Calculated properties

- SnLaCuAsP in #8: PET-OMAD-S (machine-learned potential) formation energy -0.50 eV/atom
- Sr2CuMnO3Se in #129: vdW-DF-C09 (remark: doubtful: it includes the strain energy of another functional's geometry) formation energy -2.16 eV/atom
- ordered TaAs0.5P0.5 in #44, Imm2 order with 33% unlike pairs: LDA (remark: doubtful: it includes the strain energy of another functional's geometry) formation energy -0.79 eV/atom
- WAl2 in #181: MACE-MPA-0 (machine-learned potential) formation energy -0.07 eV/atom
- MnCuGa2 in #123: MACE-MPA-0 (machine-learned potential) formation energy -0.08 eV/atom
- CeAsSb in #129: SevenNet-0 (machine-learned potential) formation energy -0.95 eV/atom
- NbCu2 in #191: LDA formation energy -0.04 eV/atom
- U2Fe2Sn in #127: PET-OMat-S (machine-learned potential) formation energy -0.17 eV/atom